Simulation summary

crystal & symmetry & theory & shear modulus of elasticity [GPa] & E [GPa] \\
\hline
CaInN & P4/nmm & r2SCAN+rVV10 & 51 & 127 \\